DFT results

When NaLiAu2Pb2Te4 in P2 (-3% uniaxial strain along [100]) is calculated with DFT-PBEsol, the E_strained − E_unstrained is 2.153 meV per atom and the longitudinal stress in uniaxial tension (+) or compression (−) is -0.757 GPa.

When Sr₂NiCuSb₂ in P6̄m2 (-1.2% biaxial strain in the (0001) plane) is calculated with MACE-MPA-0 (machine-learned potential), the E_strained − E_unstrained is 3.009 meV per atom and the average in-plane normal stress (+ tensile, − compressive) is -1.574 GPa.

When CoBiS in Pmn2₁ (+2.25% biaxial strain in the (010) plane, other dimensions held) is calculated with DFT-HSE06, the E_strained − E_unstrained is 13.62 meV per atom and the average in-plane normal stress (+ tensile, − compressive) is 5.045 GPa.

When Ag₂HgGeTe₄ in I4̄ (+0.75% biaxial strain in the (001) plane) is calculated with SG4, the E_strained − E_unstrained is 0.345 meV per atom and the average in-plane normal stress (+ tensile, − compressive) is 0.272 GPa.

When 3R-molybdenum diselenide in R3m (+0.5% uniaxial strain along [1-100]) is calculated with optB86b-vdW, the E_strained − E_unstrained is 0.227 meV per atom and the longitudinal stress in uniaxial tension (+) or compression (−) is 0.799 GPa.

We ran PET-MAD-S 1.6+D3(BJ) (machine-learned potential) on α-arsenic telluride (+2% biaxial strain in the (001) plane) and found that its E_strained − E_unstrained is 2.904 meV per atom and its average in-plane normal stress (+ tensile, − compressive) is 0.753 GPa.

When TaNb3As2P2 in Cm (-3.6% biaxial strain in the (001) plane) is calculated with DFT-PBEsol, the E_strained − E_unstrained is 41.73 meV per atom and the average in-plane normal stress (+ tensile, − compressive) is -11.96 GPa.

We ran r²SCAN+D3(BJ)-ATM+SOC on zeta′-Au₅Sn (+1.5% uniaxial strain along [0001]) (remark: doubtful: the k-mesh, or the interpolation on it, may be too coarse) and found that its E_strained − E_unstrained is 1.454 meV per atom and its longitudinal stress in uniaxial tension (+) or compression (−) is 1.742 GPa.

When delafossite YCuO₂ in R3̄m (+2.4% biaxial strain in the (0001) plane) is calculated with DFT-PBEsol, the E_strained − E_unstrained is 9.734 meV per atom and the average in-plane normal stress (+ tensile, − compressive) is 4.375 GPa.

We ran PET-OMAD-S (machine-learned potential) on wurtzite indium phosphide in P6₃mc (+3% shear strain between [11-20] and [0001]) and found that its E_strained − E_unstrained is 1.941 meV per atom and its τ is 0.803 GPa.

When post-perovskite magnesium metagermanate (-1% biaxial strain in the (100) plane) is calculated with TPSS, the E_strained − E_unstrained is 2.949 meV per atom and the average in-plane normal stress (+ tensile, − compressive) is -4.643 GPa.

When RbCdYBr5Cl in P1 (+2% uniaxial strain along [001], other dimensions held) is calculated with DFT-r2SCAN, the E_strained − E_unstrained is 0.493 meV per atom and the longitudinal stress in uniaxial tension (+) or compression (−) is 0.213 GPa.

When SnSi₇ in R3m (-1% biaxial strain in the (0001) plane) is calculated with GFN1-xTB (tight binding), the E_strained − E_unstrained is 2.390 meV per atom and the average in-plane normal stress (+ tensile, − compressive) is -1.607 GPa.

We ran AM05 on BaCu2HfS4 in I222 (+2.4% uniaxial strain along [100]) and found that its E_strained − E_unstrained is 2.695 meV per atom and its longitudinal stress in uniaxial tension (+) or compression (−) is 1.589 GPa.

When cubic BAs in F-43m (+2% biaxial strain in the (110) plane, other dimensions held) is calculated with DFT (LDA), the E_strained − E_unstrained is 12.25 meV per atom and the average in-plane normal stress (+ tensile, − compressive) is 7.194 GPa.

We ran PET-OMAD-S (machine-learned potential) on Na₂Pb₂S₃ in C2/m (+1.5% uniaxial strain along [001]) and found that its E_strained − E_unstrained is 0.522 meV per atom and its longitudinal stress in uniaxial tension (+) or compression (−) is 0.411 GPa.

We ran DFT-PBEsol on MgS₂ in Pa3̄ (-1% biaxial strain in the (001) plane) and found that its E_strained − E_unstrained is 1.705 meV per atom and its average in-plane normal stress (+ tensile, − compressive) is -1.447 GPa.

When Ga2TeS in P63mc (+2.4% biaxial strain in the (0001) plane) is calculated with DFT (LDA), the E_strained − E_unstrained is 8.774 meV per atom and the average in-plane normal stress (+ tensile, − compressive) is 2.315 GPa.

When InGa₂BSb₄ in Pm (+1% biaxial strain in the (001) plane) is calculated with DFT-r2SCAN, the E_strained − E_unstrained is 2.007 meV per atom and the average in-plane normal stress (+ tensile, − compressive) is 1.140 GPa.

When Cs2Sn2Cl5I in Amm2 (-2% biaxial strain in the (001) plane) is calculated with mBEEF, the E_strained − E_unstrained is 5.880 meV per atom and the average in-plane normal stress (+ tensile, − compressive) is -1.177 GPa.

When InAl3P2As2 in Amm2 (+1.2% uniaxial strain along [100]) is calculated with GFN1-xTB (tight binding), the E_strained − E_unstrained is 0.755 meV per atom and the longitudinal stress in uniaxial tension (+) or compression (−) is 0.891 GPa.

When magnesium sulfide in P4₂/mnm (-1% biaxial strain in the (110) plane) is calculated with DFT-r2SCAN, the E_strained − E_unstrained is 1.522 meV per atom and the average in-plane normal stress (+ tensile, − compressive) is -1.015 GPa.

When rock-salt sodium bromide in Fm3̄m (+1.12% shear strain between [110] and [001]) is calculated with DFT-PBEsol, the E_strained − E_unstrained is 0.108 meV per atom and the τ is 0.103 GPa.

We ran PET-OMat-S+D3(BJ) (machine-learned potential) on chromium silicon telluride in R3̄ (+2.4% uniaxial strain along [1-100], other dimensions held) and found that its E_strained − E_unstrained is 4.315 meV per atom and its longitudinal stress in uniaxial tension (+) or compression (−) is 2.236 GPa.